Simulation summary

When P on Si's site with added H near the interface of HfO2/SiO2 on Si(001) (2.1 Å into the Si from interface 1, the upper (001) face of Si against SiO2) is calculated with HISS (remark: one site in one model; includes a wider rearrangement of the stack; not checked against measurements), the ΔE_pass (molecular H₂ reference, EF at Si midgap, negative if exothermic) is -0.80 eV.
When an N dangling bond (backed by three Ga) with added H near the interface of Si3N4 on GaN(1-100) (1.1 Å into the GaN from interface 2) is calculated with r2SCAN meta-GGA (remark: one site in one model; a lower structure may be missing; not checked against measurements), the final-minus-initial energy of the passivation reaction, exchanging atoms with molecular H₂, at EF = Ev + Eg/2 of GaN is -2.14 eV.
When Pt_Si with additional H near the interface of HfO₂/SiO₂ on strained Si₀.₇₅Ge₀.₂₅(001) (strained to Si) (3.1 Å from interface 1 into the Si₀.₇₅Ge₀.₂₅, whose upper (001) face abuts SiO₂) is calculated with r2SCAN meta-GGA (remark: one site in one model; not checked against measurements), the final-minus-initial energy of the passivation reaction, exchanging atoms with molecular H₂, at EF = Ev + Eg/2 of Si₀.₇₅Ge₀.₂₅ is -0.15 eV.
We ran r2SCAN meta-GGA on C on N's site with added H near the interface of SiO2 on the polar faces of GaN (3.9 Å inside GaN from interface 1, SiO₂/GaN on the (0001) Ga face) (remark: one site in one model; not checked against measurements) and found that its final-minus-initial energy of the passivation reaction, exchanging atoms with molecular H₂, at EF = Ev + Eg/2 of GaN is -0.22 eV.
We ran HSE06 hybrid DFT on B on Si's site with added H near the interface of SiO2 on Si(001) (0.6 Å into the Si from interface 1) (remark: one site in one model; not checked against measurements) and found that its ΔE_pass (molecular H₂ reference, EF at Si midgap, negative if exothermic) is -0.96 eV.